r²SCAN gives La2TiAu4O2 (lanthanum titanium gold oxide) (P21/m) a total magnetic moment per atom of 0.00 μB per atom.

PBEsol+DMFT at 600 K with a fixed double counting, paramagnetic gives Co4GeSi (Pna21) (double counting: fixed, bands: pbesol, kelvin: 600) a calculated paramagnetic-phase band gap from dynamical mean-field theory of 0.0 eV, an effective mass enhancement from dynamical mean-field theory of 1.63, a Sommerfeld coefficient γ per formula unit from DMFT of 27.0 mJ/(mol K²), a maximum persistent local magnetic moment along one axis in the paramagnetic state (DMFT) of 0.35 μ_B and a highest DMFT-calculated instantaneous local moment along the quantization axis of 1.43 μ_B.

LDA against the same mixture predicts that Ta2VC2 (R-3m) (compare: mixture) has a formation energy with respect to competing phases (LDA) of 68 meV per atom.

r2SCAN+rVV10 predicts that Au2IrWSe6 (P21/m) has an average volume per atom of 22.2 Å^3/atom.

r2SCAN+rVV10 predicts that LaYNi2Te5 (lanthanum yttrium nickel telluride) (P4mm) has a density of 6.97 g/cm^3, an energy above the convex hull of competing phases of 270 meV per atom, an atomisation energy per atom of 4.25 eV per atom and a density of states at the Fermi energy of 0.36 per eV per atom.

r2SCAN+rVV10 predicts that In2S3 (R3m) has a density of 4.51 g/cm^3 and an atomisation energy per atom of 3.65 eV per atom. In the lab, In2S3 (I41/amd) shows a density of 4.63 g/cm³ and a cohesive energy of 3.45 eV per atom (heats of formation).

r2SCAN+U gives MgNiZrO4 (Pmma) a max. atomic moment of 1.65 μ_B, a saturation magnetisation μ_0M_s of 0.00 T and a min(E_non-FM) − E_FM of -119 meV per magnetic atom.

HSE gives LiYZn2S4 (lithium yttrium zinc sulfide) (P-3m1) a calculated direct gap E_g^dir of 3.48 eV.

r2SCAN+rVV10 gives Ag5SbPON (Pmma) a total magnetic moment per atom of 0.00 μB per atom.

r²SCAN gives HfWSi (hafnium tungsten silicide) (Pnma) a calculated bandgap energy of 0.00 eV.

r²SCAN gives Ti7Mn8Sn5 intermetallic (P4/m) an E_form of -0.23 eV per atom.

r2SCAN+rVV10 gives Au4YP2F (P1) an E_form of -0.96 eV per atom.